Computed values

| Crystal | Symmetry | Functional | Result |
|---|---|---|---|
| rhombohedral MgLu<sub>2</sub>TiO<sub>6</sub> | R-3 | DFT-r2SCAN | lowest Γ-point phonon frequency excluding acoustic modes (imaginary reported as negative) 104.2 cm^-1 |
| hexagonal Y<sub>3</sub>IrNi<sub>2</sub>Al<sub>3</sub> | P-62m | DFT-r2SCAN | average volume per atom 18.6 Å³/atom |